{"compound": "cubic Li3Sb(110)/orthorhombic Tl2BeF4(001) stack", "method": "r2SCAN+rVV10", "work of separation per unit area [J/m²]": 0.75, "minimum interfacial distance [Å]": 1.78, "interface dipole Δ [eV]": 1.91}
{"compound": "monoclinic SrBi2O4(100)/orthorhombic Ta3N5(001) heterointerface", "method": "r2SCAN+rVV10 with HSE06 band edges", "valence band step from Ta3N5 to SrBi2O4 [eV]": -2.10, "conduction band step from Ta3N5 to SrBi2O4 [eV]": -0.80}